According to DFT (PBEsol), BeHgCdSe3 (Imm2) has a calculated VBM–CBM gap of 0.41 eV. According to r2SCAN+D3(BJ), Ba2CaSrTaNbO9 (P3m1) has a calculated VBM–CBM gap of 3.70 eV. At the DFT (PBEsol) level, Sc3RhAl3Sn2 (P-62m) shows a calculated VBM–CBM gap of 0.00 eV. According to hybrid DFT (HSE06), Zn3S2Se (R3m) has a calculated VBM–CBM gap of 2.78 eV. According to WC, TiNb2Si2 (P4/mbm) has a calculated VBM–CBM gap of 0.00 eV. According to optB88-vdW, Hf3ScTa4Ga4 (I4mm) has a calculated VBM–CBM gap of 0.00 eV. Experimentally, unstrained ZnSe (phase not stated) has a band gap of 2.8 eV (77 K). According to LC-ωPBE, ZnSe (R3m) (+2% biaxial strain in the (0001) plane, other dimensions held) has a calculated VBM–CBM gap of 6.94 eV. As measured, unstrained Ga2S3 (Cc) has a band gap of 3.2 eV. According to DFT (r2SCAN), monoclinic Ga2S3 (Cc) (-1.5% uniaxial strain along [010], other dimensions held) has a calculated VBM–CBM gap of 2.35 eV. According to revTPSS, Mg2Hg2SSeTe2 (Cmm2) has a calculated VBM–CBM gap of 0.59 eV. At the HISS level, Sn4S7Se (Cm) shows a calculated VBM–CBM gap of 2.00 eV. According to DFT (PBEsol), CsLiCdSe2 (I-4m2) (on the lattice of CsLiCdS2) has a calculated VBM–CBM gap of 1.88 eV. According to mTASK, Be2Mg2Se3Te (R3m) (-1% uniaxial strain along [1-100]) has a calculated VBM–CBM gap of 2.83 eV. Experimentally, BaAl2O4 (P63) has a band gap of 5.8 eV (approximate). At the DFT (LDA) level, BaAl2O4 (Ama2) shows a calculated VBM–CBM gap of 3.82 eV. At the DD-RSH-CAM+SOC level, Sn2SSe3 (Pm) shows a calculated VBM–CBM gap of 1.48 eV. According to hybrid DFT (HSE06), NaCdPO4 (I-4) (+3% biaxial strain in the (100) plane) has a calculated VBM–CBM gap of 4.76 eV. According to DFT (PBEsol), BaMg2N2 (P-3m1) has a calculated VBM–CBM gap of 1.01 eV. At the DFT (PBEsol) level, hexagonal InFeO3 (P63/mmc) (at 9 GPa) (remark: not the ground state) shows a calculated VBM–CBM gap of 0.00 eV. At the DFT (PBEsol) level, CaAu5Zn (I-4m2) (on the lattice of SrAu5Zn) shows a calculated VBM–CBM gap of 0.00 eV. Experiment gives unstrained CdSe (phase not stated) a band gap of 1.74 eV (direct, approximate). At the hybrid DFT (HSE06) level, CdSe (R3m) (-2% uniaxial strain along [1-100]) shows a calculated VBM–CBM gap of 1.47 eV. According to rVV10, SrPb2O2I2 (C2/m) has a calculated VBM–CBM gap of 2.28 eV. When BN (P63/mmc) is measured, the band gap is 6.4 eV (hexagonal, approximate). According to DD-PBE0, h-BN has a calculated VBM–CBM gap of 6.36 eV. At the HSEsol level, Zr4LiZn3 (P4/mmm) shows a calculated VBM–CBM gap of 0.00 eV. At the vdW-DF-C09 level, LaRu2BGe2 (P4/mmm) shows a calculated VBM–CBM gap of 0.00 eV. According to r2SCAN+SOC, Sn3GeO8 (P-4m2) (at 2.5 GPa) has a calculated VBM–CBM gap of 1.84 eV. At the TM level, CaMg2Al2 (I4/mmm) shows a calculated VBM–CBM gap of 0.00 eV. According to HISS, CuAl2-type In2Cu (+1.5% shear strain between [001] and [100]) has a calculated VBM–CBM gap of 0.00 eV. According to MS1, NaCd2AlSe4 (I-4) (at 2 GPa) has a calculated VBM–CBM gap of 2.02 eV. According to DFT (r2SCAN), CdMg3SeTe3 (P3m1) has a calculated VBM–CBM gap of 1.92 eV. According to DD-RSH-CAM, CsLi2As (Pmmn) has a calculated VBM–CBM gap of 1.78 eV. According to hybrid DFT (HSE06), BaSr2NiSi2O8 (P-3m1) has a calculated VBM–CBM gap of 5.54 eV. According to GW (G0W0 from HSE06), Sr2MgP2 (Cmc21) has a calculated VBM–CBM gap of 2.31 eV. According to hybrid DFT (HSE06), orthorhombic ZnSiN2 (Pna21) (+3.6% shear strain between [001] and [100]) has a calculated VBM–CBM gap of 4.82 eV.